Simulation summary

Task: estimate the rev-vdW-DF2 result for the splitting of surface-bound AlCl₃ into adsorbed AlCl₂ and one chlorine adatom on the aluminum-terminated (110) face of Al₃Ti precovered with 17.9 titanium atoms per square nanometer (1.4 nm² cell) (remark: the surface itself rearranges; the program warned about an electronic state).
Answer: stretched Al-Cl bond length in the TS geometry (bond breaking) 2.83 Å, magnitude of the TS imaginary frequency with the slab atoms held fixed 17 cm-1 and zero-point energy contribution to the forward activation barrier -0.01 eV

Task: estimate the rev-vdW-DF2 result for the reaction Al(CH3)2Cl* → Al(CH3)2* + Cl* on Al-terminated θ-CuAl2(001) precovered with 2.2 Me-amd per nm² (1.83 nm² cell, Me-amd: N,N'-dimethylacetamidinate) (remark: the layer has a lower arrangement that the search missed; counts from the reactant's rearranged layer; the top may be too high, as its layer is in a higher form than the reactant's).
Answer: stretched Al-Cl bond length in the TS geometry (bond breaking) 3.00 Å, magnitude of the TS imaginary frequency with the slab atoms held fixed 76 cm-1, net QTAIM charge on the adsorbate in the transition state -0.83 e and zero-point energy contribution to the forward activation barrier -0.03 eV